{"formula": "amorphous InGaZnO4", "case": "O atom (bonded to 2 Ga and 1 Zn; 3.67 Å from the defect) at an O vacancy holding one H (charge -1; as H on metal; the missing O was bonded to 2 Ga and 2 Zn; nearest metals Zn at 2.0 Å, Ga at 2.0 Å, Zn at 2.0 Å, Ga at 2.4 Å and Zn at 3.3 Å)", "xc": "r2SCAN", "remark": "not checked against measurements; a learned potential made the glass; metals trap two of the electrons, and in HSE06 such forms are almost never as stable as charge +1; without the cell's charged background, about 0.2 eV higher per unit of positive charge; with the core hole its sign may differ", "initial-state O 1s binding-energy shift (relative to its element's mean in the defect-free film) [eV]": 0.16, "initial-state O 1s binding-energy shift (relative to the same atom without the defect) [eV]": -0.21}
{"formula": "amorphous indium-zinc oxide (1:3 In:Zn)", "case": "O atom (bonded to 4 Zn; 2.57 Å from the defect) at an O vacancy (charge +2; the missing O was bonded to 4 Zn; nearest metals Zn at 2.4 Å, Zn at 2.5 Å, Zn at 2.5 Å, Zn at 2.6 Å and Zn at 2.8 Å)", "xc": "r2SCAN", "remark": "not checked against measurements; a learned potential made the glass; without the cell's charged background, about 0.2 eV higher per unit of positive charge; with the core hole its sign may differ", "initial-state O 1s binding-energy shift (relative to its element's mean in the defect-free film) [eV]": 0.67, "initial-state O 1s binding-energy shift (relative to the same atom without the defect) [eV]": 0.55}
{"formula": "amorphous In-Zn oxide (In:Zn = 1:1)", "case": "O atom (bonded to 1 In and 3 Zn; 3.01 Å from the defect) at an O vacancy (charge +2; the missing O was bonded to 3 In and 1 Zn; nearest metals Zn at 2.1 Å, In at 2.4 Å, In at 2.6 Å, In at 2.7 Å and Zn at 2.8 Å)", "xc": "r2SCAN", "remark": "not checked against measurements; a learned potential made the glass; without the cell's charged background, about 0.2 eV higher per unit of positive charge; with the core hole its sign may differ", "initial-state O 1s binding-energy shift (relative to its element's mean in the defect-free film) [eV]": 0.42, "initial-state O 1s binding-energy shift (relative to the same atom without the defect) [eV]": 0.18}
{"formula": "amorphous multicomponent oxide with In, Ga and Zn cations in a mole ratio of 2:2:1", "case": "O atom (bonded to 2 In, 1 Ga and 1 Zn; 2.99 Å from the defect) at interstitial H (charge +1; as a hydroxyl; nearest metals Ga at 2.3 Å, Ga at 2.3 Å, Zn at 2.4 Å, Zn at 2.5 Å and In at 2.6 Å)", "xc": "r2SCAN", "remark": "not checked against measurements; a learned potential made the glass; includes a lasting rearrangement of the glass; without the cell's charged background, about 0.2 eV higher per unit of positive charge; with the core hole its sign may differ", "initial-state O 1s binding-energy shift (relative to its element's mean in the defect-free film) [eV]": 0.07, "initial-state O 1s binding-energy shift (relative to the same atom without the defect) [eV]": 0.09}